First-principles data

PbVAsO<sub>6</sub> in P312, no. 149, neutral missing O atom (Va<sub>O</sub>), 27-atom cell, from the pure elements; r2SCAN+rVV10; formation energy: 2.24 eV
(100)-oriented Co<sub>2</sub>Cu<sub>5</sub> surface in Immm, no. 71, 4.9 Å film; r2SCAN+rVV10 (remark: doubtful: it includes the strain energy of another functional's geometry); surface energy: 2.27 J/m²
Mg<sub>14</sub>InBi in P-6m2, no. 187, Ag dopant on a Mg site (AgMg) (next to 1 Bi, 1 In and 10 Mg), 1 in 42; r2SCAN (remark: doubtful); density of states within about 0.4 eV of the Fermi level: 0.373 states/eV per atom
Hf3Co6B3Si2Ge in Fmm2; HISS; volume: 11.5 Å³ per atom